Simulation summary

non-crystalline In-Zn oxide of metal composition In:Zn = 1:3, In atom (bonded to 5 O; 3.13 Å from the defect) at an O vacancy holding one H (charge -1; as H on metal; the missing O was bonded to 1 In and 3 Zn; nearest metals Zn at 1.9 Å, Zn at 2.0 Å, Zn at 2.1 Å, In at 2.2 Å and Zn at 3.1 Å) / r2SCAN meta-GGA (remark: such values missed their lab check, which had only other elements; a learned potential made the glass; it may ionize in a larger cell; metals trap two of the electrons, and in HSE06 such forms are almost never as stable as charge +1) / ¹¹⁵In quadrupolar coupling constant C_Q 248 MHz / asymmetry parameter η of the electric field gradient tensor 0.84
amorphous 3:2:1 indium-gallium-zinc oxide, In atom (bonded to 6 O; 3.61 Å from the defect) at an O vacancy (charge +2; the missing O was bonded to 1 In, 1 Ga and 2 Zn; nearest metals Ga at 2.3 Å, Zn at 2.3 Å, Zn at 2.5 Å, In at 2.6 Å and Zn at 3.1 Å) / LAK on r2SCAN geometries (remark: such values missed their lab check, which had only other elements; a learned potential made the glass) / ¹¹⁵In quadrupolar coupling constant C_Q -192 MHz
non-crystalline In-Zn oxide of metal composition In:Zn = 1:2, In atom (bonded to 5 O at 2.08 to 2.29 Å), undefected host, quenched structure no. 7 / LAK on r2SCAN geometries (remark: such values missed their lab check, which had only other elements; a learned potential made the glass) / ¹¹⁵In quadrupolar coupling constant C_Q 340 MHz
amorphous 1:2:1 indium-gallium-zinc oxide, In atom (bonded to 5 O; to 6 O without the defect; 2.24 Å from the defect) at an O vacancy holding one H (charge +1; as H on metal; the missing O was bonded to 2 In, 1 Ga and 1 Zn; nearest metals Zn at 2.0 Å, In at 2.2 Å, In at 2.3 Å, Ga at 2.5 Å and In at 3.3 Å) / LAK on r2SCAN geometries (remark: such values missed their lab check, which had only other elements; a learned potential made the glass) / ¹¹⁵In quadrupolar coupling constant C_Q 269 MHz
non-crystalline In-Ga oxide of metal composition In:Ga = 2:1, In atom (bonded to 6 O; 2.98 Å from the defect) at interstitial H (charge +1; as a hydroxyl; nearest metals In at 2.4 Å, In at 2.4 Å, In at 2.7 Å, Ga at 2.7 Å and Ga at 2.9 Å) / r2SCAN meta-GGA (remark: such values missed their lab check, which had only other elements; a learned potential made the glass) / ¹¹⁵In quadrupolar coupling constant C_Q 123 MHz / asymmetry parameter η of the electric field gradient tensor 0.35
amorphous In-Ga-Zn oxide (In:Ga:Zn = 2:1:2), In atom (with a share of the trapped electrons; neighbours O at 2.10, 2.24, 2.28 and 2.46 Å; nearest metal Ga at 2.62 Å; 2.2 Å from the defect) at an O vacancy holding one H (charge -1; as H on metal; the missing O was bonded to 3 In and 1 Ga; nearest metals Ga at 1.8 Å, In at 2.2 Å, In at 2.4 Å, In at 2.5 Å and Ga at 3.4 Å) / HSE06 on r2SCAN geometries (remark: such values missed their lab check, which had only other elements; a learned potential made the glass; it may ionize in a larger cell; metals trap two of the electrons, and in HSE06 such forms are almost never as stable as charge +1) / ¹¹⁵In quadrupolar coupling constant C_Q -438 MHz / asymmetry parameter η of the electric field gradient tensor 0.31
amorphous 2:1:3 indium-gallium-zinc oxide, In atom (bonded to 6 O; 3.69 Å from the defect) at two interstitial H from a split H2 (charge 0; as one H on metal and a hydroxyl; the metals nearest to either H are Zn at 1.7 Å, Zn at 1.8 Å, Zn at 2.2 Å, In at 2.6 Å and In at 2.8 Å) / LAK on r2SCAN geometries (remark: such values missed their lab check, which had only other elements; a learned potential made the glass; the sign means little, as η is near 1) / ¹¹⁵In quadrupolar coupling constant C_Q 91 MHz
non-crystalline In-Zn oxide of metal composition In:Zn = 5:1, In atom (bonded to 6 O at 2.11 to 2.31 Å), undefected host, quenched structure no. 5 / LAK on r2SCAN geometries (remark: such values missed their lab check, which had only other elements; a learned potential made the glass; the sign means little, as η is near 1) / ¹¹⁵In quadrupolar coupling constant C_Q -159 MHz
amorphous 5:1:6 indium-gallium-zinc oxide, In atom (bonded to 6 O; 3.97 Å from the defect) at interstitial H (charge -1; as H on metal; nearest metals Zn at 1.7 Å, Zn at 1.9 Å, In at 2.3 Å, Zn at 2.5 Å and Zn at 3.1 Å) / HSE06 on r2SCAN geometries (remark: such values missed their lab check, which had only other elements; a learned potential made the glass; usually not the lowest form at this charge; includes a lasting rearrangement of the glass) / ¹¹⁵In quadrupolar coupling constant C_Q 160 MHz
non-crystalline In-Zn oxide of metal composition In:Zn = 2:1, In atom (bonded to 6 O at 2.11 to 2.32 Å), undefected host, quenched structure no. 4 / LAK on r2SCAN geometries (remark: such values missed their lab check, which had only other elements; a learned potential made the glass) / ¹¹⁵In quadrupolar coupling constant C_Q -186 MHz
non-crystalline In-Zn oxide of metal composition In:Zn = 1:1, In atom (bonded to 6 O; 3.16 Å from the defect) at interstitial H (charge -1; as H on metal; nearest metals Zn at 1.6 Å, Zn at 1.6 Å, In at 2.9 Å, In at 2.9 Å and In at 3.2 Å) / HSE06 on r2SCAN geometries (remark: such values missed their lab check, which had only other elements; a learned potential made the glass; usually not the lowest form at this charge; includes a lasting rearrangement of the glass) / ¹¹⁵In quadrupolar coupling constant C_Q -162 MHz
amorphous 2:3:1 indium-gallium-zinc oxide, In atom (bonded to 4 O; to 5 O without the defect; 2.75 Å from the defect) at an O vacancy holding one H (charge +1; as H on metal; the missing O was bonded to 2 In and 2 Ga; nearest metals Ga at 1.9 Å, In at 2.3 Å, Ga at 2.5 Å, In at 2.8 Å and Ga at 3.6 Å) / r2SCAN meta-GGA (remark: such values missed their lab check, which had only other elements; a learned potential made the glass) / ¹¹⁵In quadrupolar coupling constant C_Q 207 MHz / asymmetry parameter η of the electric field gradient tensor 0.55
non-crystalline In-Ga oxide of metal composition In:Ga = 3:1, In atom (bonded to 5 O at 2.08 to 2.17 Å), undefected host, quenched structure no. 5 / r2SCAN with semicore states (remark: such values missed their lab check, which had only other elements; a learned potential made the glass) / ¹¹⁵In quadrupolar coupling constant C_Q 154 MHz
amorphous 10:1:1 indium-gallium-zinc oxide, In atom (bonded to 5 O; 3.62 Å from the defect) at an O vacancy holding two H (charge 0; as two H on metals; the missing O was bonded to 2 Ga and 1 Zn; nearest metals Ga at 1.6 Å, Ga at 2.1 Å, Zn at 2.1 Å, Ga at 3.2 Å and In at 3.5 Å) / LAK on r2SCAN geometries (remark: such values missed their lab check, which had only other elements; a learned potential made the glass; includes a lasting rearrangement of the glass) / ¹¹⁵In quadrupolar coupling constant C_Q -265 MHz
amorphous 3:1:1 indium-gallium-zinc oxide, In atom (bonded to 5 O at 2.04 to 2.29 Å), undefected host, quenched structure no. 8 / LAK on r2SCAN geometries (remark: such values missed their lab check, which had only other elements; a learned potential made the glass) / ¹¹⁵In quadrupolar coupling constant C_Q -192 MHz
amorphous 4:1:1 indium-gallium-zinc oxide, In atom (bonded to 5 O; 3.47 Å from the defect) at interstitial H (charge -1; as H on metal; nearest metals In at 1.8 Å, In at 3.1 Å, In at 3.4 Å, In at 3.5 Å and In at 3.5 Å) / r2SCAN meta-GGA (remark: such values missed their lab check, which had only other elements; a learned potential made the glass; usually not the lowest form at this charge) / ¹¹⁵In quadrupolar coupling constant C_Q 268 MHz / asymmetry parameter η of the electric field gradient tensor 0.16